| Crystal | Symmetry | Method | dν/dP of the highest-wavenumber mode [cm-1/GPa] | −d ln ω$_{max}$/d ln V | Lowest Grüneisen parameter among modes from 50 cm-1 upward | Bulk modulus (K) [GPa] |
|---|---|---|---|---|---|---|
| NdPd3S4 | Pm-3n | r2SCAN | 5.1 | 1.64 | -1.1 | 112 |
| ScRhSi$_{2}$ | Pnma | r2SCAN | 4.2 | 1.51 | 1.06 | 150 |